DFT results

| Crystal | Space group | System | lab value | Functional | Remark | Theoretical band gap [eV] |
|---|---|---|---|---|---|---|
| C (carbon) | Fmmm | sheet, 2 layers | C (graphene, P6/mmm): band gap 0.26 eV (monolayer, film, epitaxial graphene on SiC, substrate-induced gap) | HSE06 | - | 0.00 |
| AuIn2AgSn | Amm2 | - | - | PBEsol | - | 0.00 |
| IrSbS(110) surface | Pmn2₁ | 12.1 Å film | - | PBE0@PBE | - | 1.38 |
| Mo₃TlTe₃ | P6₃/m | - | - | revPBE | - | 0.00 |
| MnFe₂(0001) surface | P-3m1 | 7.1 Å film | - | PBEsol | doubtful | 0.00 |
| SnO2 | P3221 | (0001) surface, 14.6 Å film | SnO2 (P42/mnm): band gap 3.7 eV (n-type) | RPBE+D3 | - | 1.77 |
| MgZn₄S₅(11-20) surface | R3m | 7.8 Å film | - | HSEsol | - | 3.80 |
| ZrSSe | P3m1 | sheet, 3 layers | ZrSSe (P-3m1): band gap 1.46 eV (single crystal, n-type, approximate) | PBE+D3(BJ) | - | 0.47 |